- Tl₂AgCaBr₅ (space group #36): r2SCAN+rVV10 electron effective mass along a 0.39 mₑ, me*[001] 0.51 mₑ, electron effective mass along [010] 14 mₑ
- ZrMoO₄ (space group #12): r2SCAN+U electron effective mass at 28° from [101] 1.3 mₑ, electron effective mass along [010] 3.1 mₑ, electron effective mass at 11° from [101̄] 8.0 mₑ
- MnInF5 (space group C2/c): r2SCAN+U electron effective mass along [010] 0.53 mₑ, effective mass of electrons in the plane perpendicular to that direction 0.55 mₑ
- Na2TlSbS4 (space group P-421c): r2SCAN+rVV10 electron effective mass in the ab plane 2.5 mₑ, me*[001] 0.91 mₑ
- Rb3AuHCl (space group P21/m): r2SCAN+rVV10 electron effective mass at 16° from the normal to the ab plane 0.47 mₑ, electron effective mass along [010] 0.60 mₑ, electron mass 16° off the a-axis 1.1 mₑ
- HAsTeO₅ (space group #14): r2SCAN+rVV10 electron effective mass along [010] 0.38 mₑ, electron mass 21° off the a-axis 1.4 mₑ, electron effective mass at 9° from [101] 6.1 mₑ
- C₂₄H₂₆N₈ (space group #2): r2SCAN+rVV10 electron effective mass at 14° from [11̄1̄] 2.0 mₑ, me* at 12° from b 14 mₑ, electron effective mass at 19° from [111] 18 mₑ
- C₁₂H₁₈S₆ (space group #148): r2SCAN+rVV10 electron effective mass in the ab plane 6.8 mₑ, me*[001] 5.4 mₑ
- CuPtF₆ (space group #2): DFT-r2SCAN effective mass of electrons at an angle of 20° to the crystallographic c axis 7.1 mₑ, me* at 40° from b 15 mₑ, electron mass in a direction 25° away from the perpendicular to the b–c plane 23 mₑ
- Sr₃LaFe₂O₈ (space group #38): r2SCAN+U electron effective mass along [010] 0.15 mₑ, electron effective mass along a 0.40 mₑ
- NaAg₂SnCl₈ (space group #10): r2SCAN+rVV10 electron effective mass along [010] 2.0 mₑ, electron effective mass at 20° from [101] 10 mₑ
- LiLa₂HO₃ (space group #71): DFT-r2SCAN electron effective mass along a 0.54 mₑ, electron effective mass along [010] 0.63 mₑ, me*[001] 1.9 mₑ
- Tl2AtBr (space group R-3m): r2SCAN+rVV10 electron effective mass in the ab plane 0.27 mₑ, me*[001] 0.31 mₑ
- Rb₃TlI₄ (space group #139): r2SCAN+rVV10 electron effective mass in the ab plane 0.36 mₑ, me*[001] 2.7 mₑ
- Eu₂AtBr₃ (space group #186): r2SCAN+rVV10 electron effective mass in the ab plane 0.55 mₑ, me*[001] 1.5 mₑ
- AgInGa₂Cl₈ (space group #147): r2SCAN+rVV10 electron effective mass in the ab plane 0.63 mₑ, me*[001] 0.81 mₑ